DFT results

Fe2W [Fd-3m, no. 227] by DFT-r2SCAN => electronic density of states N(EF) with SO coupling 0.92 per eV per atom, spin-orbit-corrected cohesive energy E_coh 5.46 eV atom⁻¹
GaBiSr2Se5 [Cmc21, no. 36] by r2SCAN+rVV10 => mean Bader effective charge QB of Sr 1.53 e, mean Bader effective charge QB of Bi 1.16 e, mean Bader effective charge QB of Ga 1.02 e, mean Bader effective charge QB of Se -1.05 e
Zn17MgLa [R3m, no. 160] by DFT-r2SCAN => ε1 at 633 nm -18, dielectric loss factor ε″ at 633 nm wavelength 40
AlHo2Si2 [Immm, no. 71] by DFT-r2SCAN => interband imaginary permittivity ε″ at 0.5 eV 23, interband imaginary permittivity ε″ at 0.75 eV 18, interband imaginary permittivity ε″ at 1 eV 16, interband imaginary permittivity ε″ at 1.25 eV 17, interband imaginary permittivity ε″ at 1.5 eV 22, interband imaginary permittivity ε″ at 2 eV 19
AgSc6C4 [Cmcm, no. 63] by DFT-r2SCAN => principal EFG component Vzz at the Ag site 11.3 ×10²¹ V/m², asymmetry parameter of the electric field gradient at Ag 0.66
In2CoY6 [Fm-3m, no. 225] by DFT-r2SCAN => interband imaginary permittivity ε″ at 0.5 eV 40, interband imaginary permittivity ε″ at 0.75 eV 40, interband imaginary permittivity ε″ at 1 eV 35, interband imaginary permittivity ε″ at 1.25 eV 26, interband imaginary permittivity ε″ at 1.5 eV 20, interband imaginary permittivity ε″ at 2 eV 19
La5S6 [C2/m, no. 12] by r2SCAN+rVV10 => abs. cross section per particle volume (small sphere in water, 400–700 nm) 11 μm²/μm³, abs. cross section per particle volume (small sphere in water, 700–1350 nm) 29 μm²/μm³
ordered Ba0.5Ca0.5Si [Pmc21, no. 26] by DFT-r2SCAN => calculated bandgap 0.00 eV
Ga4Au4Sr3 [Immm, no. 71] by DFT-r2SCAN => optical reflectivity R at 450 nm 59 %, optical reflectivity R at 550 nm 68 %, optical reflectivity R at 633 nm 69 %, optical reflectivity R at 650 nm 68 %
Rb3SBr [Pnma, no. 62] by r2SCAN+rVV10 => minimum Rb–S interatomic distance 3.13 Å, minimum Rb–Br interatomic distance 3.44 Å
PbAmI4 [C2/m] by r2SCAN+rVV10 => principal EFG component Vzz at the Pb site 1.63 ×10²¹ V/m², asymmetry parameter of the electric field gradient at Pb 0.35
ThPbTl2S4 [P2/m, no. 10] by r2SCAN+rVV10 => principal EFG component Vzz at the Pb site 7.12 ×10²¹ V/m², asymmetry parameter of the electric field gradient at Pb 0.22, principal EFG component Vzz at the Th site 17.9 ×10²¹ V/m², asymmetry parameter of the electric field gradient at Th 0.58, magnitude of CQ(Th) 1346 MHz, highest ν_NQR(Th) 382 MHz
Cd3CaRb4Br12 [Im-3m, no. 229] by r2SCAN+rVV10 => E_f -1.60 eV atom⁻¹
WRu3Ga2 [P4/mmm] by DFT-r2SCAN => calculated bandgap 0.00 eV
Cr2P5O15 [P2/c, no. 13] by r2SCAN+U => principal EFG component Vzz at the Cr site 3.56 ×10²¹ V/m², asymmetry parameter of the electric field gradient at Cr 0.28, magnitude of CQ(Cr) 12.9 MHz, highest ν_NQR(Cr) 6.53 MHz
ordered ScGa0.5Al1.5 [Pmm2, no. 25] by DFT-r2SCAN => principal EFG component Vzz at the Ga site 6.22 ×10²¹ V/m², asymmetry parameter of the electric field gradient at Ga 0.02, magnitude of CQ(Ga) 25.7 MHz, highest ν_NQR(Ga) 12.9 MHz
MnCrNbTi [F-43m, no. 216] by DFT-r2SCAN => abs. cross section per particle volume (small sphere in water, 400–700 nm) 8.2 μm²/μm³, abs. cross section per particle volume (small sphere in water, 700–1350 nm) 5.6 μm²/μm³
SnAu6CuSr2 [C2/m, no. 12] by DFT-r2SCAN => minimum Cu–Au interatomic distance 2.57 Å, minimum Au–Sn interatomic distance 2.74 Å, minimum Sr–Au interatomic distance 3.24 Å
Pb3SBr4 [P21/m] by r2SCAN+rVV10 => mean Bader effective charge QB of Pb 1.16 e, mean Bader effective charge QB of S -0.95 e, mean Bader effective charge QB of Br -0.63 e
Co3Cr4P6O24 [P-1, no. 2] by r2SCAN+U => n-type DOS effective mass 6.5 mₑ, 300 K effective density of conduction-band states NC 4.1e+20 cm^-3, CB1–CB2 separation within the CBM spin channel 0.00 eV, mh* 7.2 mₑ, mdh* 8.0 mₑ, effective density of states in the valence band at room temperature 5.6e+20 cm^-3
GaPt4Si3 [Pm, no. 6] by DFT-r2SCAN => E_f -0.74 eV atom⁻¹
C6H13InO3 [P1] by r2SCAN+rVV10 => me* 2.70 mₑ
CuRhNb [I4mm, no. 107] by DFT-r2SCAN => interband imaginary permittivity ε″ at 3 eV 21, interband imaginary permittivity ε″ at 5 eV 12
Sn8IrCa2 [P4/mmm, no. 123] by DFT-r2SCAN => abs. cross section per particle volume (small sphere in water, 400–700 nm) 12 μm²/μm³, abs. cross section per particle volume (small sphere in water, 700–1350 nm) 2.7 μm²/μm³
Mg3RhAg2In3 [P-62m] by DFT-r2SCAN => In 5p PDOS per atom integrated over occupied states 2.7, normalized first moment of the occupied In 5p projected density of states about EF -3.08 eV
tetracarbonyldichloroosmium(II) [C2/c, no. 15] by r2SCAN+rVV10 => spin-orbit-corrected cohesive energy E_coh 5.65 eV atom⁻¹
Ti5GeSi2 [I4/mcm, no. 140] by DFT-r2SCAN => slope of ln(magnetic moment) vs. ln(volume) 3.15, B 136 GPa
Zn3Pd4Si [I4/mmm, no. 139] by DFT-r2SCAN => interband imaginary permittivity ε″ at 3 eV 7.8, interband imaginary permittivity ε″ at 5 eV 6.7
titanium(III) borate [C2/c, no. 15] by r2SCAN+U shifted to the HSE06 gap => long-wavelength index of refraction 1.94, ε_inf 3.75, index of refraction at 589 nm 1.99, long-wavelength birefringence 0.077, Δn(589 nm) 0.084, absorption threshold for vertical transitions at α = 1 μm⁻¹ 2.88 eV
PtTe5 [Cmmm, no. 65] by r2SCAN+rVV10 (remark: elastically unstable) => 44 component of the elastic stiffness tensor in Voigt notation -7.2 GPa, 55 component of the elastic stiffness tensor in Voigt notation 11.7 GPa, 66 component of the elastic stiffness tensor in Voigt notation 22.9 GPa
Zn4LaSr3 [P4/mmm, no. 123] by DFT-r2SCAN => ε1 at 633 nm -6.9, dielectric loss factor ε″ at 633 nm wavelength 14
langasite-type calcium tantalum aluminum silicate by GW (G0W0 from r2SCAN) => calculated bandgap 7.62 eV